Calculated properties

bare Ru(0001), reaction HfCp2Cl2 → Hf(C5H5)2Cl* + Cl* (HfCp2Cl2 = dichlorobis(cyclopentadienyl)hafnium), 1.01 nm² cell by r²SCAN+rVV10 (remark: not checked against measurements; other bonds change too) → reaction energy (from the separated reactants to the adsorbed products) -2.69 eV
wurtzite Ga0.75Sc0.25N doped with 4.17% Y on the cation sites, zero stress, one Ga34Sc12Y2N48 SQS supercell, coherent switching path through the planar layered-hexagonal structure by DFT-PBEsol (remark: the same calculation in r2SCAN+rVV10 missed its lab check; real films switch at far lower fields) → intrinsic coercive field from the path's steepest slope (forward) 21.3 MV/cm, intrinsic coercive field from the path's steepest slope (backward) 21.3 MV/cm
monoclinic HfO2, In substitutional on Hf (In(Hf)), charge +1, spin 1, about C1 symmetry, nucleus: O with 2 Hf at 2.07 to 2.10 Å, 1 O at 2.32 Å and 1 In at 2.50 Å, 2.98 Å from the atom with the most spin by PBEsol on HSE06 geometries (remark: a lower, rearranged state exists) → isotropic ¹⁷O hyperfine coupling a -13.4 MHz, axial ¹⁷O hyperfine coupling b (A∥ = a + 2b) -36.0 MHz, quadrupole coupling eQVzz/h of ¹⁷O -8.11 MHz, net spin on the atom (in its Voronoi cell) 0.508 electrons
InGaZnO4 in the amorphous phase, O atom (bonded to 2 Ga and 1 Zn; 2.73 Å from the defect) at an O vacancy holding one H (charge -1; as H on metal; the missing O was bonded to 1 In, 1 Ga and 1 Zn; nearest metals In at 1.5 Å, Ga at 1.6 Å, Ga at 2.6 Å, Ga at 3.5 Å and Ga at 3.6 Å) by HSE06 on r²SCAN geometries (remark: such values missed their lab check; a learned potential made the glass; the structure isn't a minimum in HSE06; metals trap two of the electrons, and in HSE06 such forms are almost never as stable as charge +1) → quadrupole coupling C_Q of ¹⁷O 4.33 MHz